Relaxed structures from a DFT study of an O vacancy near the interface of SiO2 on GaN(1-100)

They can include metastable forms and reference structures, such as a clean host or a free molecule. Learned potentials proposed many of the starting structures, and made any amorphous part.

A periodic cell (Ga160H8N160O139Si70, charge +1, net moment 1 μB), relaxed in HSE06:
537
Lattice="12.7344 10.3688 0 -12.7344 10.3688 0 -0.7418 0.9081 25.2844" pbc="T T T"
N -1.838 4.703 0.422
N -1.841 15.068 0.427
Ga -1.828 2.728 0.599
N 4.574 4.832 0.641
Ga 1.391 8.041 0.606
N -1.883 9.889 0.645
N -11.274 10.036 0.608
N 1.462 10.031 0.606
Ga -1.831 13.095 0.6
N 4.574 15.201 0.63
Ga 1.395 18.414 0.6
Ga 1.405 2.794 0.698
N -5.02 4.608 0.702
N 1.397 4.746 0.682
Ga -1.803 7.935 0.657
Ga -4.997 8.014 0.702
Ga 7.737 8.016 0.704
N 10.852 9.887 0.655
Ga 1.404 13.159 0.69
N -5.02 14.981 0.715
N 1.396 15.112 0.674
Ga -1.8 18.301 0.654
Ga -8.183 8.052 0.804
Ga 4.548 8.051 0.805
N -8.115 10.008 0.837
N 4.62 10.006 0.832
Ga -8.142 13.244 0.812
Ga 4.593 13.244 0.804
N -5.04 9.982 0.914
N 7.697 9.985 0.912
Ga -5.005 13.065 0.946
Ga 7.732 13.063 0.944
Ga -0.215 0.238 1.502
Ga -3.395 5.361 1.545
Ga -0.252 5.424 1.477
Ga -0.215 10.604 1.497
Ga -0.25 15.791 1.472
N -0.223 2.188 1.583
Ga 2.968 5.478 1.602
N -3.391 7.31 1.631
N -0.186 7.375 1.593
N -0.224 12.554 1.577
Ga -3.394 15.731 1.552
Ga 2.969 15.846 1.593
N -3.389 17.68 1.631
N -0.18 17.745 1.589
Ga -6.565 5.422 1.65
Ga 6.168 5.424 1.661
N -6.577 7.365 1.69
N 2.918 7.419 1.678
N 6.157 7.367 1.692
Ga -9.749 10.648 1.697
Ga -3.388 10.579 1.722
Ga 2.985 10.647 1.693
Ga 9.347 10.579 1.725
N -3.333 12.523 1.73
N 9.405 12.524 1.728
N -9.753 12.598 1.696
N 2.982 12.598 1.687
N 2.919 17.788 1.672
Ga -6.589 10.634 1.842
Ga 6.145 10.633 1.838
N -6.622 12.573 1.842
N 6.112 12.572 1.836
Ga -0.222 2.823 3.421
N -3.382 4.774 3.422
N -0.227 4.786 3.358
N 2.972 4.809 3.445
Ga -0.201 8.006 3.427
N -0.206 9.97 3.378
Ga -0.224 13.19 3.415
N -3.387 15.143 3.426
N -0.228 15.154 3.352
N 2.973 15.178 3.436
Ga -0.2 18.375 3.423
N -0.205 20.34 3.383
Ga -3.361 2.821 3.521
Ga 2.968 2.853 3.511
Ga -9.792 8.022 3.5
Ga -6.575 7.997 3.524
Ga -3.381 7.969 3.467
Ga 2.941 8.024 3.504
Ga 6.157 7.998 3.526
Ga 9.352 7.97 3.467
N -3.381 9.928 3.527
N 9.353 9.929 3.53
N -9.768 9.98 3.507
N 2.966 9.981 3.503
Ga -3.363 13.19 3.523
Ga 2.968 13.221 3.503
N -6.583 15.17 3.504
N 6.155 15.169 3.495
N -6.586 9.947 3.617
N 6.149 9.948 3.614
Ga -6.586 13.22 3.613
Ga 6.15 13.219 3.607
Ga -1.786 5.419 4.35
Ga 1.354 5.428 4.346
Ga -1.787 15.787 4.345
Ga 1.354 15.796 4.337
N -1.771 2.18 4.416
N 1.358 2.205 4.39
Ga -4.963 5.42 4.388
Ga 4.547 5.442 4.408
N -8.194 7.387 4.427
N -4.97 7.365 4.422
N -1.776 7.369 4.394
N 1.356 7.379 4.419
N 4.539 7.387 4.431
N 7.764 7.366 4.423
Ga -11.38 10.617 4.375
Ga -1.77 10.591 4.38
Ga 1.353 10.617 4.371
Ga 10.964 10.592 4.381
N -1.773 12.549 4.413
N 1.357 12.574 4.38
N 7.777 12.556 4.449
Ga -4.966 15.791 4.394
Ga 4.549 15.81 4.398
N -1.775 17.738 4.389
N 1.357 17.749 4.415
Ga -8.194 10.615 4.461
Ga -4.962 10.595 4.452
Ga 4.539 10.615 4.458
Ga 7.77 10.596 4.452
N -8.197 12.569 4.469
N -4.959 12.555 4.454
N 4.538 12.571 4.459
Ga -1.791 2.832 6.237
Ga 1.365 2.837 6.224
N -4.967 4.786 6.233
N -1.79 4.788 6.208
N 1.368 4.791 6.204
Ga -1.775 8.008 6.235
N -11.364 9.974 6.224
N -1.781 9.963 6.227
N 1.369 9.974 6.215
N 10.953 9.963 6.228
Ga -1.793 13.198 6.235
Ga 1.364 13.204 6.215
N -4.975 15.156 6.239
N -1.796 15.155 6.2
N 1.366 15.162 6.192
N 4.562 15.166 6.24
Ga -1.779 18.377 6.229
Ga 1.372 18.385 6.247
N 4.558 4.795 6.25
Ga -8.185 8.016 6.264
Ga -4.971 8.009 6.254
Ga 1.373 8.018 6.253
Ga 4.545 8.018 6.269
Ga 7.758 8.011 6.257
N -8.187 9.968 6.284
N -4.971 9.961 6.278
N 4.546 9.969 6.276
N 7.761 9.963 6.279
Ga -8.18 13.212 6.28
Ga -4.966 13.202 6.272
Ga 4.554 13.211 6.271
Ga 7.769 13.2 6.268
Ga 2.953 5.434 7.149
N 2.951 12.566 7.146
Ga -3.376 15.791 7.148
Ga -0.216 15.794 7.141
Ga 2.953 15.8 7.132
Ga 6.169 15.795 7.146
N -0.212 2.192 7.164
Ga -3.373 5.423 7.152
Ga -0.21 5.429 7.155
N -6.582 7.378 7.167
N -3.367 7.375 7.16
N -0.197 7.38 7.21
N 2.953 7.385 7.21
N 6.149 7.38 7.171
Ga -9.784 10.61 7.163
Ga -6.575 10.609 7.155
Ga -3.367 10.606 7.156
Ga -0.203 10.605 7.156
Ga 2.948 10.61 7.161
Ga 6.151 10.608 7.159
Ga 9.364 10.607 7.155
N -9.782 12.563 7.162
N -6.571 12.566 7.174
N -3.378 12.563 7.187
N -0.214 12.562 7.155
N 6.165 12.567 7.163
N 9.36 12.563 7.185
Ga -6.572 15.799 7.157
N -3.367 17.744 7.155
N -0.198 17.748 7.202
N 2.954 17.756 7.205
Ga -0.207 20.976 7.154
Ga -0.223 2.845 8.98
N -3.375 4.789 9
N -0.207 4.798 9.008
N 2.958 4.792 8.991
Ga -6.579 8.009 8.998
Ga -3.359 8.019 8.986
Ga 6.141 8.019 9.005
N -9.774 9.972 9.013
N -6.574 9.963 8.984
N -3.378 9.976 8.993
N -0.201 9.967 8.992
N 2.957 9.973 8.992
N 6.146 9.97 8.983
N 9.356 9.976 8.991
Ga -9.771 13.207 8.977
Ga -6.562 13.219 8.995
Ga -3.389 13.207 9.02
Ga -0.222 13.206 8.976
Ga 2.962 13.206 8.964
Ga 6.168 13.212 8.987
Ga 9.345 13.208 9.018
N -6.569 15.168 9.005
N -3.379 15.157 8.993
N -0.22 15.165 8.988
N 2.957 15.167 8.969
N 6.178 15.167 8.991
Ga -3.364 18.389 8.981
Ga -0.186 18.378 9.048
N -0.207 20.331 8.998
Ga -0.174 8.018 9.06
Ga 2.958 8.028 9.061
Ga 2.959 18.387 9.053
N -1.796 2.205 9.944
N 1.368 2.176 9.876
Ga -4.96 5.409 9.935
Ga -1.8 5.421 9.95
Ga 4.552 5.447 9.9
Ga 1.387 5.46 9.936
N -4.965 7.365 9.868
N 7.767 7.367 9.858
Ga -11.371 10.586 9.912
Ga -8.153 10.597 9.875
Ga -4.984 10.631 9.875
Ga -1.782 10.614 9.905
Ga 1.383 10.585 9.936
Ga 4.551 10.6 9.904
Ga 7.736 10.631 9.867
Ga 10.941 10.615 9.908
N -8.161 12.552 9.885
N -1.8 12.574 9.939
N 1.371 12.553 9.858
N 4.569 12.563 9.864
N 7.744 12.587 9.95
Ga -4.96 15.785 9.925
Ga -1.804 15.784 9.945
Ga 1.371 15.819 9.899
Ga 4.563 15.803 9.866
N -8.177 7.39 9.974
N -1.779 7.373 9.954
N 4.551 7.393 9.986
N -4.995 12.586 9.965
N -1.782 17.741 9.95
N 1.404 7.401 10.089
N 1.4 17.77 10.076
Ga 1.351 2.897 11.637
Ga 7.775 8.052 11.637
Ga 1.378 13.243 11.633
N 4.567 4.797 11.714
Ga -4.954 8.039 11.65
N -8.149 9.931 11.733
N -5.008 9.991 11.679
N -1.782 9.964 11.723
N 4.534 9.971 11.723
N 7.723 9.993 11.668
N 10.953 9.961 11.729
Ga -8.152 13.242 11.67
Ga 4.556 13.218 11.662
N 1.361 15.213 11.713
N 4.569 15.182 11.676
Ga -1.802 2.862 11.771
N -4.941 4.783 11.798
N -1.826 4.806 11.806
N 1.372 4.824 11.758
Ga -8.135 7.977 11.835
Ga -1.774 8.017 11.771
Ga 4.566 8.034 11.847
N -11.362 9.905 11.791
N 1.391 9.94 11.759
Ga -5.011 13.225 11.819
Ga -1.79 13.224 11.771
Ga 7.714 13.209 11.809
N -4.933 15.161 11.786
N -1.827 15.172 11.798
Ga -1.783 18.376 11.769
Ga 1.429 8.017 12.021
Ga 1.396 18.33 12.003
Ga -9.747 10.59 12.429
N -9.789 12.536 12.453
N 2.952 12.607 12.514
N -0.161 2.158 12.63
N -6.475 7.336 12.625
N 6.254 7.361 12.601
Ga -3.392 10.593 12.592
Ga 9.316 10.595 12.585
N -3.396 12.527 12.643
N -0.162 12.526 12.605
N 9.341 12.526 12.638
Ga -6.565 15.789 12.627
Ga 2.986 15.767 12.645
N -3.414 17.807 12.647
Ga -0.218 5.4 12.741
N -3.411 7.433 12.655
Ga -6.551 10.568 12.696
Ga -0.193 10.555 12.687
Ga 2.965 10.622 12.717
Ga 6.131 10.556 12.661
N 6.094 12.521 12.721
Ga -0.219 15.735 12.748
Ga 6.157 15.741 12.655
Ga -0.235 20.925 12.715
Ga 2.991 5.324 12.836
Ga -3.391 5.451 12.817
N -6.655 12.535 12.777
Ga -3.384 15.825 12.81
N -0.243 7.343 12.898
N -0.248 17.695 12.907
N 3.101 7.393 13.099
N 3.102 17.751 13.083
H -3.349 12.799 13.625
H 9.363 12.796 13.621
Si 0.01 2.816 14.24
O -6.659 9.549 14.2
O 6.095 9.554 14.186
O -3.592 9.787 14.184
O 9.168 9.794 14.183
H 2.899 10.305 14.204
Si -9.825 12.461 14.166
Si 0.039 13.137 14.237
Si 2.894 13.234 14.158
O -0.174 14.717 14.248
O 2.886 14.82 14.151
O 5.984 14.783 14.185
O -6.608 14.858 14.184
O -0.174 4.391 14.258
Si -6.363 7.977 14.267
Si 6.375 7.986 14.25
Si -3.517 8.195 14.258
O -0.23 9.629 14.262
H -9.679 10.898 14.299
Si 5.755 13.212 14.33
Si -6.968 13.328 14.346
Si -3.517 18.57 14.25
O -0.172 19.984 14.277
Si -0.584 8.093 14.504
Si -0.578 18.45 14.514
O -3.264 5.045 14.592
O -3.222 15.445 14.586
O 1.501 2.421 14.798
O 1.507 12.672 14.773
O 4.271 12.728 14.813
O -8.549 13.148 14.777
O 5.216 7.093 14.932
Si 3.631 7.465 14.857
O -4.907 7.62 14.895
O 7.832 7.622 14.882
O -2.127 7.779 14.937
Si 3.616 17.86 14.86
O -2.124 18.16 14.932
O -7.54 7.114 14.96
O -1.096 12.313 15.032
O -1.071 1.959 15.064
O 6.664 12.526 15.437
O -6.27 12.552 15.543
O -9.118 8.966 15.598
O 0.171 7.384 15.731
O 3.643 8.879 15.679
O 2.886 6.345 15.773
O 2.825 16.83 15.805
O 0.157 17.749 15.755
Si -3.366 15.091 16.146
Si -3.375 4.723 16.164
O -4.829 14.481 16.404
O -4.828 4.131 16.499
Si -1.365 2.314 16.614
O -2.331 3.571 16.605
Si -1.376 12.667 16.58
O -2.334 13.935 16.598
Si 7.263 13.077 16.826
Si -5.497 13.108 16.851
O -4.531 11.869 17.125
Si -8.878 9.188 17.229
O 8.236 11.856 17.152
O 0.043 2.707 17.283
O -3.146 5.889 17.252
Si 3.885 9.116 17.283
O 0.032 13.048 17.251
O -3.181 16.233 17.27
Si 2.789 6.35 17.418
Si 0.104 7.561 17.354
O -1.999 11.402 17.356
O 10.764 11.415 17.396
Si 2.775 16.787 17.438
Si 0.077 17.938 17.376
O 0.405 9.132 17.577
O -10.001 10.3 17.586
O 0.359 19.516 17.593
O 2.797 10.254 17.657
O 1.249 6.536 17.865
O 3.625 7.641 17.917
O -9.109 7.723 17.884
O -7.497 9.669 17.945
O 1.243 16.955 17.918
O 5.274 9.573 18.002
O 3.406 5.033 18.109
O 6.291 13.346 18.068
O 3.413 15.476 18.119
O -1.239 7.255 18.17
Si -3.398 11.464 18.166
Si 9.357 11.455 18.198
O -6.359 13.453 18.152
O -1.27 17.616 18.172
Si -11.32 9.971 18.477
Si 1.441 9.955 18.486
Si -2.616 6.546 18.623
Si -2.642 16.901 18.634
Si 0.434 2.486 18.836
O -3.728 10.046 18.776
O 9.036 10.032 18.805
Si 0.445 12.847 18.797
O -3.78 7.538 19.127
O -11.943 11.308 19.082
O 0.82 11.307 19.062
O 1.666 13.805 19.074
O -3.799 17.894 19.15
O 1.665 3.414 19.151
Si 3.117 4.007 19.338
O -3.308 12.62 19.294
O 9.421 12.615 19.323
Si 3.094 14.428 19.326
O -8.552 13.177 19.386
O 4.172 13.247 19.429
Si -7.113 9.876 19.543
Si 5.746 12.945 19.526
Si 5.616 9.845 19.592
Si -6.968 12.955 19.554
O 1.873 19.351 19.64
O 1.841 8.963 19.67
O -0.767 13.294 19.743
O -0.783 2.936 19.771
Si -4.195 8.922 19.816
Si 8.551 8.916 19.848
O -6.648 11.401 19.77
O 6.015 11.391 19.8
O -2.307 5.617 19.935
O -2.314 15.974 19.942
O -5.818 8.984 19.979
O 6.937 9.002 20.048
Si -2.144 2.403 20.434
Si -2.129 12.761 20.402
O -8.428 9.635 20.475
O 4.3 9.572 20.516
O 6.439 13.761 20.747
O 3.143 4.697 20.785
Si -9.797 8.817 20.825
Si 2.913 8.776 20.845
O -6.358 13.758 20.822
O 3.05 15.136 20.767
O 3.338 7.246 20.946
O -1.846 11.277 20.932
O 3.399 17.669 20.948
O 10.878 11.294 20.975
O -4.572 5.343 21.159
O 5.492 5.812 21.239
O -3.34 9.126 21.194
O 9.419 9.111 21.217
O -4.57 15.673 21.172
O 5.465 16.135 21.214
Si -2.973 5.095 21.326
Si -2.969 15.437 21.333
O -2.649 3.513 21.482
Si 3.895 5.887 21.536
O -2.628 13.858 21.469
Si 6.701 15.139 21.546
Si 3.876 16.272 21.525
Si -6.04 15.147 21.579
O -0.697 8.993 21.778
Si -2.04 9.92 21.78
O -0.675 19.376 21.773
Si -2.027 20.289 21.801
O -10.678 9.203 22.109
O 2.041 9.164 22.135
O -2.39 5.771 22.711
O -2.396 16.115 22.722
Si 0.565 9.295 22.79
Si 0.586 19.686 22.781
O 3.498 5.776 23.113
O -12.425 10.897 23.12
O 0.305 10.879 23.124
O 3.48 16.161 23.102
O 6.716 15.043 23.169
O -6.024 15.056 23.199
O -2.225 10.438 23.292
O 10.523 10.417 23.32
O -4.531 11.04 23.839
O 8.212 11.042 23.839
O -7.313 11.068 23.901
O 5.427 11.068 23.898
O -10.109 11.26 23.861
O 2.626 11.256 23.854
O -4.462 6.605 23.959
O -4.46 16.985 23.968
Si -2.857 6.466 24.109
O -7.105 6.805 24.128
Si -2.855 16.827 24.114
O 0.572 18.822 24.14
O 5.629 6.824 24.151
O 0.543 8.436 24.153
Si -5.831 5.849 24.254
Si -2.997 11.405 24.288
Si 9.744 11.401 24.297
Si -11.64 11.665 24.272
Si 1.094 11.655 24.267
Si -5.831 16.236 24.274
O -2.642 2.593 24.376
O 0.792 2.858 24.38
Si 4.039 6.612 24.376
O -2.296 7.924 24.379
O -2.656 12.967 24.373
O 0.788 13.217 24.374
Si 4.039 16.983 24.365
O -2.278 18.279 24.381
O -9.252 8.093 24.523
O 3.467 8.085 24.529
H -5.702 8.724 24.473
H 7.039 8.733 24.474
Si -8.707 11.668 24.513
Si 4.028 11.666 24.507
Si -5.881 11.534 24.556
Si 6.859 11.535 24.553
O -8.663 13.26 24.558
O 4.073 13.258 24.55
O -5.793 13.104 24.673
O 6.947 13.106 24.669
H 0.687 5.987 25
H 0.686 16.353 24.992
